With PBE, we obtain for a nanosheet of tantalum ditelluride (TaTe₂) a mean distance to the nearest neighbour of 2.809 Å, a height between the outermost atoms of 3.653 Å, a lattice constant a of 3.697 Å and a mean distance from the Te site to its 3 nearest neighbours of 2.809 Å. With PBEsol, we obtain for bcc iron [Im3̄m, #229] a mean distance to the nearest neighbour of 2.427 Å, a lattice constant a of 2.802 Å and a mean distance from the Fe site to its 8 nearest neighbours of 2.427 Å. In the lab, it shows a = 2.93 Å (bcc, highest-temperature allotrope). Calculations on Ti₃V₂N₅ [R3̄m, #166] (+3% uniaxial strain along [0001], other dimensions held) with r2SCAN yield a mean distance to the nearest neighbour of 2.109 Å, a shortest distance from N to its first shell of neighbours of 2.102 Å and a longest distance from N to its first shell of neighbours of 2.136 Å. With PBEsol, we obtain for In₂PAs [P4̄m2, #115] (+2.25% uniaxial strain along [001], other dimensions held) a mean distance to the nearest neighbour of 2.596 Å, a shortest distance from In to its first shell of neighbours of 2.581 Å and a longest distance from In to its first shell of neighbours of 2.640 Å. Calculations on a nanosheet of MoVSe₄ with PBE yield a mean distance to the nearest neighbour of 2.509 Å, a height between the outermost atoms of 3.296 Å, a lattice constant a of 3.311 Å, a lattice constant b of 5.778 Å and a mean distance from the Se site to its 3 nearest neighbours of 2.520 Å. Calculations on HfNbTi₂O₈ [Pm, #6] (+2.4% shear strain between [100] and [010]) with PBE yield a mean distance to the nearest neighbour of 1.991 Å, a shortest distance from Nb to its first shell of neighbours of 1.958 Å and a longest distance from Nb to its first shell of neighbours of 2.063 Å. With PBEsol, we obtain for titanium monoselenide (TiSe) [P6₃/mmc, #194] (+2.4% biaxial strain in the (0001) plane, other dimensions held) a mean distance to the nearest neighbour of 2.606 Å, a shortest distance from Ti to its first shell of neighbours of 2.606 Å and a longest distance from Ti to its first shell of neighbours of 2.606 Å. Calculations on TiNb₄Ru₅ [P4/mmm, #123] (+3.6% shear strain between [001] and [100]) with r2SCAN yield a mean distance to the nearest neighbour of 2.674 Å, a shortest distance from Ti to its first shell of neighbours of 2.626 Å and a longest distance from Ti to its first shell of neighbours of 2.664 Å. Calculations on Sc₃Ge₂N₃O₄ [I4̄m2, #119] (on the lattice of Sc3Si2N3O4) with r2SCAN yield a mean distance to the nearest neighbour of 1.889 Å and a mean distance from the Ge site to its 5 nearest neighbours of 1.781 Å. With LDA, we obtain for a nanosheet of tungsten disulfide (WS₂) (+1.5% biaxial strain in its plane) a mean distance to the nearest neighbour of 2.393 Å, a height between the outermost atoms of 3.084 Å, a shortest distance from W to its first shell of neighbours of 2.393 Å and a longest distance from W to its first shell of neighbours of 2.393 Å. With r2SCAN, we obtain for CaHgOS [P6₃mc, #186] (+1.6% biaxial strain in the (0001) plane, other dimensions held) a mean distance to the nearest neighbour of 2.325 Å, a shortest distance from S to its first shell of neighbours of 2.609 Å and a longest distance from S to its first shell of neighbours of 2.609 Å. With PBE, we obtain for CuAu-ordered AlGaAs₂ (+3% biaxial strain in the (110) plane, other dimensions held) a mean distance to the nearest neighbour of 2.532 Å, a shortest distance from Ga to its first shell of neighbours of 2.542 Å and a longest distance from Ga to its first shell of neighbours of 2.542 Å. Calculations on MgHg₃ZnTe₅ [Imm2, #44] (+1.5% biaxial strain in the (100) plane, other dimensions held) with PBEsol yield a mean distance to the nearest neighbour of 2.785 Å, a shortest distance from Zn to its first shell of neighbours of 2.687 Å and a longest distance from Zn to its first shell of neighbours of 2.702 Å. Calculations on a sheet of TaSe2 (+2.4% biaxial strain in its plane) with PBE yield a mean distance to the nearest neighbour of 2.635 Å, a height between the outermost atoms of 3.304 Å, a shortest distance from Se to its first shell of neighbours of 2.635 Å and a longest distance from Se to its first shell of neighbours of 2.635 Å. With PBEsol, we obtain for PdPtGe₂ [Pmn2₁, #31] (on the lattice of PdNiGe2) a mean distance to the nearest neighbour of 2.440 Å and a mean distance from the Pt site to its 10 nearest neighbours of 2.643 Å. With PBE, we obtain for rock-salt ZrN [Fm-3m] (+1.5% biaxial strain in the (001) plane, other dimensions held) a mean distance to the nearest neighbour of 2.297 Å, a shortest distance from Zr to its first shell of neighbours of 2.297 Å and a longest distance from Zr to its first shell of neighbours of 2.332 Å. With PBE, we obtain for Cu₂Sc₃GaO₈ [R3̄m, #166] (+3% biaxial strain in the (11-20) plane, other dimensions held) a mean distance to the nearest neighbour of 2.046 Å, a shortest distance from Cu to its first shell of neighbours of 2.015 Å and a longest distance from Cu to its first shell of neighbours of 2.324 Å. Calculations on tetragonal perovskite PTO (+3.6% biaxial strain in the (100) plane, other dimensions held) with PBEsol yield a mean distance to the nearest neighbour of 1.998 Å, a shortest distance from Ti to its first shell of neighbours of 1.746 Å and a longest distance from Ti to its first shell of neighbours of 2.043 Å. With r2SCAN, we obtain for HfTi₃O₈ [Pmmm, #47] (+1.6% uniaxial strain along [010], other dimensions held) a mean distance to the nearest neighbour of 1.981 Å, a shortest distance from Ti to its first shell of neighbours of 1.955 Å and a longest distance from Ti to its first shell of neighbours of 2.045 Å. Calculations on hcp cobalt [P6₃/mmc, #194] (+1.6% biaxial strain in the (0001) plane, other dimensions held) with PBEsol yield a mean distance to the nearest neighbour of 2.452 Å, a shortest distance from Co to its first shell of neighbours of 2.452 Å and a longest distance from Co to its first shell of neighbours of 2.494 Å. With PBE, we obtain for Hf₂Ti₂CN₃ [Pmm2, #25] (+5.4% shear strain between [010] and [001]) a mean distance to the nearest neighbour of 2.185 Å, a shortest distance from N to its first shell of neighbours of 2.135 Å and a longest distance from N to its first shell of neighbours of 2.292 Å. With r2SCAN, we obtain for lanthanum yttrium oxide (LaYO₃) [P3m1, #156] (+4.5% biaxial strain in the (10-10) plane, other dimensions held) a mean distance to the nearest neighbour of 2.362 Å, a shortest distance from Y to its first shell of neighbours of 2.251 Å and a longest distance from Y to its first shell of neighbours of 2.279 Å. With LDA, we obtain for InGaMgO₄ [R3m, #160] (+2.4% shear strain between [1-100] and [0001]) a mean distance to the nearest neighbour of 1.962 Å, a shortest distance from Mg to its first shell of neighbours of 1.954 Å and a longest distance from Mg to its first shell of neighbours of 1.972 Å. With PBE, we obtain for CoPdSi₂ [P2₁/m, #11] (+1.2% shear strain between [100] and [010]) a mean distance to the nearest neighbour of 2.324 Å, a shortest distance from Pd to its first shell of neighbours of 2.447 Å and a longest distance from Pd to its first shell of neighbours of 2.894 Å.